## bare Cu(100), band of the antisymmetric deformation of CH3 bonded to N (3 modes per cell) at the reacting site after the step SiMe3(NMe2) → SiMe3* + NMe2*, 1.0 nm² cell
r²SCAN+rVV10 results
remark: such values missed their lab check in r2SCAN+rVV10; the product may have lower forms
harmonic wavenumber (intensity-weighted mean): 1479 cm-1
harmonic wavenumber with D in place of H: 1071 cm-1

## a-InGaZnO (In:Ga:Zn = 2:1:2), O atom (bonded to 1 In, 1 Ga and 1 Zn; 2.26 Å from the defect) at an O vacancy (charge +2; the missing O was bonded to 2 In, 1 Ga and 1 Zn; nearest metals Ga at 2.1 Å, Zn at 2.4 Å, In at 2.4 Å, In at 2.7 Å and Ga at 3.0 Å)
DFT (r2SCAN) results
remark: such values missed their lab check; a learned potential made the glass; includes a lasting rearrangement of the glass
quadrupole coupling C_Q of ¹⁷O: 5.47 MHz
field-gradient asymmetry η: 0.42

## slab model of the orthorhombic Pca21 ZrO2 (010) surface (free-standing, 6 cation layers), polar axis c, 2×1 cell, bare, doped with 2 N for O and 1 O vacancy per 54 Å² cell, dopants in the middle layers
r²SCAN+rVV10 results
remark: not checked against measurements; the k-mesh can miss a band edge
ionisation energy (mean of both faces): 7.91 eV
electron affinity (mean of both faces): 4.28 eV
calculated band gap (counting any surface states): 3.62 eV

## hexagonal GaN, Fe replacing Ga next to Sn replacing Ga, charge +1, spin 5/2, about Cs symmetry, nucleus: Ga with 4 N at 1.94 to 1.95 Å, 3.19 Å from the atom with the most spin, mean of 2 alike
DD-PBE0 on HSE06 geometries results
remark: the isotropic part lacks core polarization
isotropic ⁶⁹Ga hyperfine coupling a: 6.54 MHz
axial ⁶⁹Ga hyperfine coupling b (A∥ = a + 2b): 1.03 MHz

## aqueous oxidation of the Si-H bond of Si(SiH3)F2-H (a cluster model of silicon) by peracetic acid with HF, 3 extra waters included explicitly, relative to the preassociated etchant at 1 M, multistep oxidation path
ωB97M-V/SMD//B3LYP-D4 results
remark: this method missed its lab check
gas-phase electronic part of the Gibbs energy barrier at 25 °C: 51.6 kJ/mol
continuum solvation part of the Gibbs energy barrier at 25 °C: -22.9 kJ/mol
zero-point part of the Gibbs energy barrier at 25 °C: -1.0 kJ/mol
thermal enthalpy part of the Gibbs energy barrier at 25 °C: 0.0 kJ/mol
entropic (-TΔS) part of the Gibbs energy barrier at 25 °C: 50.0 kJ/mol

## the reaction SiH2Cl2* → SiHCl2* + H* on Si-terminated TaSi2(10-12) precovered with 3.9 N(CH3)2 per nm², 1.53 nm² cell
rev-vdW-DF2 results
remark: this method missed its lab check on clean surfaces' barriers; an adsorbed state may be short-lived; it may split as it lands; the layer rearranges into a higher form than its reference, and a lower one may exist; getting through the layer probably has a higher barrier
activation barrier from the adsorbed reactant: 0.20 eV

## amorphous InGaZnO4 with 6.9 OH/nm², band of the O-H stretch of OH bonded to Ga (one mode per cell) at the reacting site before the step O-SiH2(NEt2)* + H2O → O-SiH2(OH)* + HNEt2 (earlier: SiH2(NEt2)2 binds at O-H and loses NEt2 as HNEt2), supercell cross-section 1.2 nm²
rev-vdW-DF2 results
remark: not checked against measurements; one small patch, and a learned potential made the glass
infrared intensity (per cell, field normal to the surface): 1.8 km/mol

## NH* → H* + N* on Al-terminated D0₂₃-ZrAl3(110)
harmonic transition-state theory on optB88-vdW//rev-vdW-DF2 results
remark: the same calculation in rev-vdW-DF2 missed its lab check on barriers
log10 of the forward rate constant in s⁻¹ (200 °C): -0.4
log10 of the forward rate constant in s⁻¹ (300 °C): 2.0
log10 of the forward rate constant in s⁻¹ (400 °C): 3.7
log10 of the backward rate constant in s⁻¹ (300 °C, per site at unit coverages): 2.1

## Al on the Si site at the (114)[1-10] symmetric tilt grain boundary in C11b WSi2, substitutional at the most compressed Si site, one solute per 0.82 nm²
DFT (r2SCAN) results
remark: not checked against measurements
segregation energy from a substitutional site in bulk WSi2 (negative if bound): 0.20 eV

## 3C-SiC, Pt interstitial, q = +2
r²SCAN + T-matrix results
remark: not checked against measurements; the defect's scattering is probably a little low; a charged defect's resonance can depend on the cell's size
lowest resonant phonon-scattering frequency (sharp or broad, from the scattering phase shifts): 2.8 THz

## rutile SnO2, N replacing O next to Sb replacing Sn, charge +1, spin 1/2, about Cs symmetry, nucleus: Sb with 5 O at 1.98 to 2.01 Å and 1 N at 2.07 Å, part of the defect, 2.07 Å from the atom with the most spin
PBEsol on HSE06 geometries results
remark: the isotropic part lacks core polarization; in a test radical the isotropic part was over 25% off the all-electron value
isotropic ¹²¹Sb hyperfine coupling a: -239 MHz
axial ¹²¹Sb hyperfine coupling b (A∥ = a + 2b): -7.27 MHz

## gaseous TiH2Cl, name: chlorodihydridotitanium
G0W0@ωB97X-D3(BJ)//ωB97X-D3(BJ) results
remark: not checked against measurements
binding energy of occupied level 7 (counted from the highest, with levels of like energy grouped): 13.3 eV
binding energy of occupied level 8 (counted from the highest, with levels of like energy grouped): 24.6 eV

## Ir(PF3) adsorbed on Si-terminated IrSi(011) (axes b < a < c) precovered with 16.5 Si per nm², 1.57 nm² cell
RPBE//rev-vdW-DF2 results
remark: the same calculation in rev-vdW-DF2 missed its lab check on clean surfaces; the surface itself rearranges; the layer rearranges into a higher form than its reference, and a lower one may exist
formation energy (against Ir(s), HF(g), PH3(g) and H2(g)): -3.02 eV
change in adsorption energy from the clean surface (positive if weaker): -1.37 eV

## diffusion of the interstitial H along the coincidence interface of Al-terminated θ-CuAl2(001) with TiN(001), 1:4 coincidence cell, rotation angle 0°, TiN strained by 0.3% and 0.3%
RPBE results
remark: the same calculation in r2SCAN missed its lab check; an idealized interface
segregation energy from the same defect in bulk CuAl2 (negative if bound): -0.35 eV

## diamond cubic Si (space group Fd-3m, #227), substitutional Sn impurity next to the Cu interstitial, net magnetization 0 μB (q = +1), 1 μB (q = 0)
hybrid DFT (HSE06) results
remark: depends on the cell's size; such values missed their lab check
emission width at 0 K (electron capture at charge +1): 0.04 eV
emission width at 0 K (hole capture at charge 0): 0.04 eV

## a-InGaZnO (In:Ga:Zn = 1:3:6), Ga atom (bonded to 4 O at 1.80 to 1.88 Å), pristine structure from quench run 8
DFT (r2SCAN) results
remark: such values missed their lab check; a learned potential made the glass
quadrupole coupling C_Q of ⁷¹Ga: -15.6 MHz
field-gradient asymmetry η: 0.42